Simulation summary

- Rh2Ta (No. 63): OFR2 (remark: doubtful: it includes the strain energy of another functional's geometry) formation energy per atom -0.53 eV per atom
- S2Sn3Te4 (No. 156): rev-vdW-DF2 formation energy per atom -0.17 eV per atom
- Ag3NaSnTe4 (No. 215): SevenNet-l3i5 (machine-learned potential) formation energy per atom -0.19 eV per atom
- Ag5SbSe4 (No. 12): SOGGA formation energy per atom -0.02 eV per atom
- FeNiPt2 (No. 44): DFT-PBEsol formation energy per atom -0.05 eV per atom
- NiSe2 (P-3m1): r2SCAN+rVV10 formation energy per atom -0.34 eV per atom [measured: NiSe2 (Pa-3): formation enthalpy -108.78 kJ/mol]
- C6GeSi5 (No. 115): DFT-PBEsol formation energy per atom -0.16 eV per atom
- Cd7HgSeTe7 (Pmm2): SevenNet-0 (machine-learned potential) formation energy per atom -0.45 eV per atom